We ran HSE06 on V3Co [Pm-3n] (r2SCAN structure) and found that its ballistic conductance per area (across the (001) plane) is 0.436 ×10¹⁵ S/m², its ballistic conductance per area (across the (110) plane) is 0.464 ×10¹⁵ S/m² and its ballistic conductance per area (across the (111) plane) is 0.480 ×10¹⁵ S/m².
When ε1-Cu3Ge [Pmmn] (with lattice parameters ordered a < b) is calculated with RPBE (remark: not checked against measurements), the ballistic conductance per area (across the (001) plane) is 0.657 ×10¹⁵ S/m², the ballistic conductance per area (across the (100) plane) is 0.772 ×10¹⁵ S/m², the ballistic conductance per area (across the (010) plane) is 0.767 ×10¹⁵ S/m², the ballistic conductance per area (across the (110) plane) is 0.791 ×10¹⁵ S/m², the ballistic conductance per area (across the (101) plane) is 0.746 ×10¹⁵ S/m² and the ballistic conductance per area (across the (011) plane) is 0.700 ×10¹⁵ S/m².
We ran r²SCAN + spin-orbit coupling on Zr5Sn4 [P6_3/mcm] (cell and coordinates from the r²SCAN meta-GGA) and found that its ballistic conductance per area (across the (0001) plane) is 0.395 ×10¹⁵ S/m², its ballistic conductance per area (across the (10-10) plane) is 0.242 ×10¹⁵ S/m², its ballistic conductance per area (across the (11-20) plane) is 0.245 ×10¹⁵ S/m² and its ballistic conductance per area (across the (10-11) plane) is 0.361 ×10¹⁵ S/m².
When Na2Tl [C2221] (r2SCAN structure, axes a < c < b) is calculated with HSE06 (remark: its Fermi surface is small, so slight doping could change this greatly), the ballistic conductance per area (across the (111) plane) is 0.0441 ×10¹⁵ S/m².
When Nb3Bi [Pm-3n] (r2SCAN structure) is calculated with r²SCAN + spin-orbit coupling, the ballistic conductance per area (across the (001) plane) is 0.186 ×10¹⁵ S/m², the ballistic conductance per area (across the (110) plane) is 0.196 ×10¹⁵ S/m² and the ballistic conductance per area (across the (111) plane) is 0.201 ×10¹⁵ S/m².
We ran r²SCAN on LaRu2As2 [I4/mmm] (cell and coordinates from the r²SCAN meta-GGA) and found that its ballistic conductance per area (across the (001) plane) is 0.663 ×10¹⁵ S/m², its ballistic conductance per area (across the (100) plane) is 0.387 ×10¹⁵ S/m², its ballistic conductance per area (across the (110) plane) is 0.373 ×10¹⁵ S/m², its ballistic conductance per area (across the (101) plane) is 0.447 ×10¹⁵ S/m² and its ballistic conductance per area (across the (111) plane) is 0.414 ×10¹⁵ S/m².
We ran r²SCAN on RbCu4Se3 [P4/mmm] (cell and coordinates from the r²SCAN meta-GGA) and found that its ballistic conductance per area (across the (001) plane) is 0.0841 ×10¹⁵ S/m², its ballistic conductance per area (across the (100) plane) is 0.277 ×10¹⁵ S/m², its ballistic conductance per area (across the (110) plane) is 0.261 ×10¹⁵ S/m², its ballistic conductance per area (across the (101) plane) is 0.264 ×10¹⁵ S/m² and its ballistic conductance per area (across the (111) plane) is 0.255 ×10¹⁵ S/m².
We ran r²SCAN + spin-orbit coupling on Lu2Ni2Al [Immm] (r2SCAN structure, axes a < b < c) and found that its ballistic conductance per area (across the (001) plane) is 0.513 ×10¹⁵ S/m², its ballistic conductance per area (across the (100) plane) is 0.663 ×10¹⁵ S/m², its ballistic conductance per area (across the (010) plane) is 0.344 ×10¹⁵ S/m², its ballistic conductance per area (across the (110) plane) is 0.585 ×10¹⁵ S/m², its ballistic conductance per area (across the (101) plane) is 0.675 ×10¹⁵ S/m² and its ballistic conductance per area (across the (011) plane) is 0.406 ×10¹⁵ S/m².
When Pd5Cu5B2 [F-43m] (cell and coordinates from the r²SCAN meta-GGA) is calculated with LAK, the ballistic conductance per area (across the (001) plane) is 0.306 ×10¹⁵ S/m², the ballistic conductance per area (across the (110) plane) is 0.328 ×10¹⁵ S/m² and the ballistic conductance per area (across the (111) plane) is 0.332 ×10¹⁵ S/m².
We ran PBEsol on pyrite-type OsO2 (cell and coordinates from the r²SCAN meta-GGA) and found that its ballistic conductance per area (across the (001) plane) is 0.509 ×10¹⁵ S/m², its ballistic conductance per area (across the (110) plane) is 0.503 ×10¹⁵ S/m² and its ballistic conductance per area (across the (111) plane) is 0.499 ×10¹⁵ S/m².
When GeNb3S6 [P6_3/mcm] (cell and coordinates from the r²SCAN meta-GGA) is calculated with r²SCAN + spin-orbit coupling, the ballistic conductance per area (across the (0001) plane) is 0.0564 ×10¹⁵ S/m², the ballistic conductance per area (across the (10-10) plane) is 0.266 ×10¹⁵ S/m², the ballistic conductance per area (across the (11-20) plane) is 0.266 ×10¹⁵ S/m² and the ballistic conductance per area (across the (10-11) plane) is 0.250 ×10¹⁵ S/m².
When fluorite-type PtAl2 [Fm-3m] (cell and coordinates from the r²SCAN meta-GGA) is calculated with r²SCAN, the ballistic conductance per area (across the (001) plane) is 0.925 ×10¹⁵ S/m², the ballistic conductance per area (across the (110) plane) is 0.897 ×10¹⁵ S/m² and the ballistic conductance per area (across the (111) plane) is 0.928 ×10¹⁵ S/m².